Formula	System	Method	Remark	Result
gaseous SH(OMe)	name: hydrido(methoxo)sulfur	PBE0-D3(BJ)//ωB97X-D3(BJ)	not checked against measurements	IP_vert 9.47 eV; adiabatic ionization potential 8.73 eV; adiabatic electron affinity 0.36 eV; anion vertical detachment energy 2.32 eV
gaseous Al(NMe2)3	name: tris(dimethylamido)aluminium	PBE0-D3(BJ)//ωB97X-D3(BJ)	-	IP_vert 7.45 eV